{"formula": "oxidative addition reaction Mo(C₆H₆)(CO)₂ + CH₄ → MoH(C₆H₆)(CH₃)(CO)₂ in the gas phase", "xc": "ωB97X-D3(BJ)", "remark": "the path may end in a higher isomer of the product", "ΔS_rxn at 298 K and 1 bar [J/(mol K)]": -136.9, "zero-point energy difference (products minus reactants) [kJ mol⁻¹]": 0.4}
{"formula": "exchange reaction TaH₂I₃(g) + SiH₄(g) → TaH₃I₂(g) + SiH₃I(g)", "xc": "ωB97X-D3(BJ)", "ΔS_rxn at 298 K and 1 bar [J/(mol K)]": 36.4, "zero-point energy difference (products minus reactants) [kJ mol⁻¹]": -2.6}
{"formula": "exchange reaction PtH₂F₄(g) + BH₃(g) → PtH₃F₃(g) + BH₂F(g)", "xc": "ωB97X-D3(BJ)", "remark": "a species has a lower, rearranged form", "ΔS_rxn at 298 K and 1 bar [J/(mol K)]": 26.7, "zero-point energy difference (products minus reactants) [kJ mol⁻¹]": 0.5}
{"formula": "reaction of In(NH₂)F₂ with NH₃ to form In(NH₂)₂F and HF in the gas phase", "xc": "ωB97X-D3(BJ)", "ΔS_rxn at 298 K and 1 bar [J/(mol K)]": -6.4, "zero-point energy difference (products minus reactants) [kJ mol⁻¹]": -4.6}
{"formula": "exchange reaction ScBr₃(g) + SiH(CH₃)₃(g) → ScHBr₂(g) + SiBr(CH₃)₃(g)", "xc": "ωB97X-D3(BJ)", "ΔS_rxn at 298 K and 1 bar [J/(mol K)]": 13.9, "zero-point energy difference (products minus reactants) [kJ mol⁻¹]": -7.0}
{"formula": "reaction of WH₂(O)Cl₂ with H₂ to form WH₃(O)Cl and HCl in the gas phase", "xc": "ωB97X-D3(BJ)", "ΔS_rxn at 298 K and 1 bar [J/(mol K)]": 26.2, "zero-point energy difference (products minus reactants) [kJ mol⁻¹]": 6.9}
{"formula": "reaction of TiI₄ with CH₃SH to form Ti(CH₃S)I₃ and HI in the gas phase", "xc": "ωB97X-D3(BJ)", "ΔS_rxn at 298 K and 1 bar [J/(mol K)]": 4.6, "zero-point energy difference (products minus reactants) [kJ mol⁻¹]": -6.5}
{"formula": "the gas-phase oxidative addition Ir(CH2CHCH2)(CO)3 + H2O → IrH(CH2CHCH2)(OH)(CO)3", "xc": "ωB97X-D3(BJ)", "ΔS_rxn at 298 K and 1 bar [J/(mol K)]": -132.0, "zero-point energy difference (products minus reactants) [kJ mol⁻¹]": 2.9}